Computed values

compound  symmetry  experimental value  theory  result
AgSiP  R3m, no. 160  -  r²SCAN  C$_{11}$ 132 GPa; C$_{12}$ 25.3 GPa; C$_{13}$ 28.7 GPa; C$_{33}$ 267 GPa; C$_{44}$ 10.3 GPa; C$_{14}$ 1.9 GPa
LTB (Li$_{2}$B$_{4}$O$_{7}$)  I4$_{1}$cd, no. 110  C11 135 GPa (single crystal, constant electric field), C12 1.5 GPa (tetragonal), C13 33.5 GPa (tetragonal (4mm), single crystal), C33 54.7 GPa (single crystal, 298 K, plate resonance), C44 57.8 GPa (single crystal, 298 K), C66 48.2 GPa (single crystal, 298 K, plate resonance)  r²SCAN  C$_{11}$ 132 GPa; C$_{12}$ -2.0 GPa; C$_{13}$ 24.8 GPa; C$_{33}$ 44.3 GPa; C$_{44}$ 57.2 GPa; C$_{66}$ 57.9 GPa
Ag$_{3}$IrF$_{7}$  Cm, no. 8  -  PBEsol+U  C$_{44}$ 15.4 GPa; C$_{55}$ 15.3 GPa; C$_{66}$ 14.9 GPa; C$_{15}$ -2.3 GPa; C$_{25}$ -5.3 GPa; C$_{35}$ -7.5 GPa
AgIn$_{5}$S$_{8}$  F-43m, no. 216  -  r²SCAN  C$_{11}$ 87.6 GPa; C$_{12}$ 65.5 GPa; C$_{44}$ 35.3 GPa
lutetium calcium oxyborate (Ca$_{4}$LuO(BO$_{3}$)$_{3}$)  Cm, no. 8  -  r²SCAN  C$_{11}$ 189 GPa; C$_{12}$ 74.8 GPa; C$_{13}$ 85.1 GPa; C$_{22}$ 194 GPa; C$_{23}$ 72.7 GPa; C$_{33}$ 170 GPa
Sr2Ga2SiO7  P21  -  r²SCAN  C$_{11}$ 150 GPa; C$_{12}$ 59.5 GPa; C$_{13}$ 58.8 GPa; C$_{22}$ 179 GPa; C$_{23}$ 78.2 GPa; C$_{33}$ 176 GPa
cation-ordered rock-salt lithium orthoniobate  -  -  r²SCAN  C$_{11}$ 156 GPa; C$_{12}$ 78.5 GPa; C$_{44}$ 90.4 GPa
Sr$_{2}$BiAlS$_{5}$  Cmc2$_{1}$, no. 36  -  r²SCAN  C$_{11}$ 106 GPa; C$_{12}$ 30.6 GPa; C$_{13}$ 31.6 GPa; C$_{22}$ 66.7 GPa; C$_{23}$ 38.7 GPa; C$_{33}$ 66.9 GPa
NiCr$_{3}$(PO$_{4}$)$_{4}$  Pm, no. 6  -  r2SCAN+U and HSE06  C$_{44}$ 68.8 GPa; C$_{55}$ 59.8 GPa; C$_{66}$ 57.9 GPa; C$_{15}$ 1.1 GPa; C$_{25}$ -0.2 GPa; C$_{35}$ 5.9 GPa
ZnTiAs$_{2}$O$_{6}$  Cm, no. 8  -  r²SCAN  C$_{46}$ 9.1 GPa
half-Heusler HfRhAs  F-43m, no. 216  -  r²SCAN  C$_{11}$ 226 GPa; C$_{12}$ 136 GPa; C$_{44}$ 75.2 GPa
wurtzite zinc(II) selenide  P6$_{3}$mc, no. 186  -  r²SCAN  C$_{11}$ 107 GPa; C$_{12}$ 49.1 GPa; C$_{13}$ 36.8 GPa; C$_{33}$ 127 GPa; C$_{44}$ 24.6 GPa